Computed values

compound & symmetry & case & functional & remark & result \\
\hline
decomposition of SiH$_2$I$_2$* into SiH$_2$I* and I* over Si/Ti-terminated TiSi$_2$(131) in the C54 phase (lattice constants ordered a < b < c) & - & - & optB88-vdW//rev-vdW-DF2 & not checked against measurements; an adsorbate has partly split & reaction energy with each species adsorbed separately -1.10 eV \\
borosilicate glass with four B to 15 Si (modelled as Si30B8O72) & - & reaction Si-O + HF → Si-F + H-O of one molecule with one Si-O bond, at one 1.63 Å bond picked as typical, with the attacked Si bonded to 4 O, and the leaving O to 2 Si at an angle of 124° to the bond & PBE0-D3(BJ) on r2SCAN+rVV10 geometries & barely checked against measurements; the glass is a bond-switching model; probably about 0.2 eV too low, to judge by coupled cluster on molecules; the highest of 2 saddles & saddle-point energy (isolated molecule + pristine glass taken as zero) 1.06 eV; activation energy E$_a$ from the lowest-energy pre-reaction state at the bond 1.42 eV \\
a free-standing (111) film of 5 cation layers cut from polar orthorhombic (Pca21) ZrO2 & - & polar axis c, with 2 × (O replaced by NH) on each face per 46 Å² cell & one-shot HSE06 on r2SCAN+rVV10 orbitals and geometries & not checked against measurements & energy of the parent bulk crystal relative to the bulk monoclinic (P21/c) phase 62.4 meV per cation \\
cubic gallium(III) arsenide & F$\bar{4}$3m & Ga-site Fe in the core of the 90° Ga-core Shockley partial, Burgers vector 1/6⟨112⟩, line along ⟨110⟩, glide plane (111), core structure: glide set, with the double-period reconstruction, one defect per 16.0 Å of line & HSE06 on r2SCAN geometries & the same calculation in r2SCAN missed its lab check in Si; includes the potential of a charged line, which depends on the cell & binding energy to the dislocation (positive = attractive) at a Fermi level 0.45 eV above the VBM 0.54 eV; binding energy to the dislocation (positive = attractive) at a Fermi level 1.19 eV above the VBM 0.12 eV \\